Calculated properties

- scheelite-type SrMoO4 (I41/a), (001) surface, 9.1 Å film: GGA-PBE ionization potential 7.2 eV
- GeC7 (P-43m): GFN1-xTB (tight binding) ΔE_mix vs. Fd3̄m C and Fd3̄m Ge 960.4 meV per atom
- TiCoPtAl (Pmmm): GGA-PBE a-axis length 3.371 Å, length of lattice vector b 4.025 Å, cell length c 4.154 Å
- KEuAu₂Al₂ (Cm), Li substitutional on Au (LiAu) (7-fold site), 25% Li doping: GGA-PBE total magnetic moment per cell 14.06 μB, max. atomic spin moment ms 6.800 μB